Crystal  Symmetry  experimental value  Theory  G [GPa]  E [GPa]  Negative ratio of transverse to axial strain  ρ [g/cm^3]  Bulk modulus B [GPa]  AU
TaPt2Cu  Pmmn  -  DFT-r2SCAN  93.0  249  0.34  17.8  254  0.48
Ca6HfO8  Fm-3m  -  DFT-r2SCAN  74.2  181  0.22  4.20  109  0.00
AgMnV2O7  C2  -  r2SCAN+U  30.1  80.8  0.34  4.37  75.4  1.6
SrCrF4  I4/mcm  SrCrF4 (I-4c2): density 4.07 g/cm³ (X-ray density, X-ray diffraction)  r2SCAN+U  29.8  78.5  0.32  4.07  71.2  0.15
low cristobalite (silica)  -  shear modulus 39.1 GPa (α-cristobalite, 298 K, isotropic average), Young's modulus 65 GPa (low cristobalite, 296 K), Poisson's ratio -0.16 (α-cristobalite, average over directions), density 2.26 g/cm³ (cristobalite, X-ray density, phase in fly ash sintered at 1200 C, X-ray diffraction), bulk modulus 16.4 GPa (α-cristobalite, 298 K, adiabatic)  DFT-r2SCAN  42.6  65.3  -0.23  2.32  14.5  1.3
SrAu  Cmcm  -  DFT-r2SCAN  19.1  50.0  0.31  8.02  42.8  0.18
Pd6Sn2Si  P-62m  -  DFT-r2SCAN  49.5  134  0.36  10.4  154  0.77
C3H10BaNO9P3  P-1  -  r2SCAN+rVV10  18.0  47.0  0.31  2.71  37.9  1.5